* GaLaN2 [I-42d]: r2SCAN+rVV10 E_form -1.03 eV per atom
* PbZnKRb [P21/m]: r2SCAN+rVV10 E_form -0.19 eV per atom
* Sn2BF6I [P1]: r2SCAN+rVV10 E_form -2.41 eV per atom
* BiSbTeS2 [R3m]: r2SCAN+rVV10 E_form -0.31 eV per atom
* LiBF4 [Pna21]: r²SCAN E_form -3.18 eV per atom; vs expt.: LiBF4 (P3121): formation enthalpy -1838.4 kJ/mol (298 K)
* La2Li2AsI5 [Cmmm]: r2SCAN+rVV10 E_form -1.43 eV per atom
* SnInHg2Ba2 [P-6m2]: PBEsol E_form -0.56 eV per atom
* Ti3C2Cl2 [P-3m1]: r2SCAN+rVV10 E_form -1.48 eV per atom
* La2Ti3O9 [P-3c1]: r²SCAN E_form -3.53 eV per atom
* Rh4Hf3 [R-3]: r²SCAN E_form -0.94 eV per atom
* CaBa3F8 [Pm-3m]: r²SCAN E_form -4.16 eV per atom
* Bi2RuTi3Zr3 [P-62m]: r²SCAN E_form -0.39 eV per atom
* GaRbSe2 [I4/mcm]: r²SCAN E_form -1.10 eV per atom
* RbAsH2 [Amm2]: r2SCAN+rVV10 E_form -0.29 eV per atom
* V2H [I41/amd]: r²SCAN E_form -0.18 eV per atom
* ScBr3 [C2/m]: r2SCAN+D4 E_form -1.96 eV per atom; vs expt.: ScBr3 (R-3): formation enthalpy -743.1 kJ/mol (298 K)
* BeB2C2 [Pbcm]: r²SCAN E_form -0.12 eV per atom
* Ag2Li [P6/mmm]: r²SCAN E_form -0.05 eV per atom
* tetragonal BiOCl [P4/nmm]: r2SCAN+rVV10 E_form -1.50 eV per atom; vs expt.: formation enthalpy -87.3 kcal/mol (298 K)
* Ba3AcGaSi7 [P-6m2]: r²SCAN E_form -0.47 eV per atom
* BaZnO2 [Cmcm]: r²SCAN E_form -2.07 eV per atom
* Mg2LuSbO6 [R3]: HSE06 E_form -2.57 eV per atom
* BiPt2Li3 [P-4m2]: PBE E_form -0.30 eV per atom
* CuPt2B [R3m]: r²SCAN E_form -0.14 eV per atom
* MoB4 [R-3m]: r²SCAN E_form -0.22 eV per atom
* RbSbB2O6 [Pmn21]: r²SCAN E_form -2.18 eV per atom
* PtMgI6 [P312]: optB86b-vdW E_form -0.47 eV per atom
* RhNaH3 [Pm-3m]: r²SCAN E_form -0.34 eV per atom
* PtSbSe [R3]: r²SCAN E_form -0.46 eV per atom
* Nb3BN [Cmcm]: PBEsol E_form -0.93 eV per atom
* AuRbC4 [Fmmm]: r2SCAN+rVV10 E_form -0.11 eV per atom
* ZnLi2F4 [Cmmm]: rev-vdW-DF2 E_form -2.72 eV per atom